Compound; Case; Functional; Remark; Result
N2H4* → NH2NH* + H* on Mo(321) precovered with 6.3 Br/nm²; 1.11 nm² cell; r2SCAN+rVV10//rev-vdW-DF2; "the same calculation in rev-vdW-DF2 missed its lab check on clean surfaces' barriers; the barrier may be too high, as the path starts above the reactants' lowest state"; "E_a from the adsorbed reactant 0.70 eV; transition-state energy relative to the separately adsorbed products 1.63 eV; ΔE_TS relative to the clean surface (gas-phase reference for both) 0.42 eV"
the reaction cyclo[CCHCH(O)CHCH]* → cyclo[CCCHCH(O)CH]* + H* on Ir(100); -; optB88-vdW//rev-vdW-DF2; the same calculation in rev-vdW-DF2 missed its lab check; E_a from the adsorbed reactant 0.54 eV
CH3CH(CH3)OH* → CH3CH(CH2)OH* + H* on Rh(111) precovered with 3.0 CH2CHCH2/nm²; surface cell area 1.01 nm²; RPBE//rev-vdW-DF2; the reactant is unbound in this method, so this means little; E_a from the adsorbed reactant 1.30 eV
reaction Al(C2H5)2(hfac)* → Al(C2H5)(hfac)* + C2H5* on Al/Cu-terminated θ-CuAl2(101); hfac: hexafluoroacetylacetonate; optB88-vdW//rev-vdW-DF2; "the same calculation in rev-vdW-DF2 missed its lab check; an earlier saddle may be higher; further bonds break past the saddle"; "E_a from the adsorbed reactant 0.42 eV; TS energy vs. gas-phase reactant -1.64 eV"
the reaction Ru(PhEt)(chd)* → Ru(cyclo[C(CH2CH2)CHCHCHCHCH])(chd)* + H* on Ru(10-15) precovered with 1.2 PhEt per nm²; 1.69 nm² cell, PhEt: ethylbenzene, chd: 1,3-cyclohexadiene; optB88-vdW//rev-vdW-DF2; "the same calculation in rev-vdW-DF2 missed its lab check on clean surfaces' barriers; an adsorbate's ring lies on the surface, and has nearly left its metal"; E_a from the adsorbed reactant 1.14 eV
splitting of surface-bound SiFI2 into surface-bound SiFI and one iodine adatom on the nickel/silicon-terminated (010) face of NiSi (b the shortest axis, c the longest); -; optB88-vdW//rev-vdW-DF2; the same calculation in rev-vdW-DF2 missed its lab check; E_a from the adsorbed reactant 0.08 eV
reaction Co(tmeda)Cl2* → Co(CH3N(CH2)CH2CH2N(CH3)CH3)Cl2* + H* on Si-terminated CoSi2(111) precovered with 2.7 N(CH3)2 per nm²; 1.49 nm² cell, tmeda: tetramethylethylenediamine; optB88-vdW//rev-vdW-DF2; "the same calculation in rev-vdW-DF2 missed its lab check on clean surfaces' barriers; a bond is so stretched that an adsorbate may be little more than its pieces; includes a transfer of charge that depends on the cell, and is probably overstated; further bonds break past the saddle"; E_a from the adsorbed reactant 2.06 eV
reaction Ni(iPr-dad)2* → Ni(CH3CH(CH3)NCHCHNC(CH3)CH3)(iPr-dad)* + H* on Al/Ni-terminated NiAl(110) precovered with 1.8 CH3CH(CH2)CH3 per nm²; 1.64 nm² cell, iPr-dad: 1,4-diisopropyl-1,4-diazabutadiene; rev-vdW-DF2; this method missed its lab check on clean surfaces' barriers; "E_a from the adsorbed reactant 0.84 eV; ΔE_TS relative to the clean surface (gas-phase reference for both) 0.20 eV"